Computed values

At the rev-vdW-DF2 level, Zr(N(CH3)2)Cp adsorbed on Si-terminated ZrSi2(021) (axes c < a < b) shows a shortest bond from adsorbate Zr to surface Si of 2.62 Å, a shortest bond from adsorbate Zr to surface Zr of 3.25 Å, a shortest bond from adsorbate N to surface Zr of 2.41 Å, a Zr-N bond length within the adsorbate of 2.26 Å, a longest C-N bond length within the adsorbate of 1.48 Å and a longest Zr-C bond length within the adsorbate of 2.54 Å.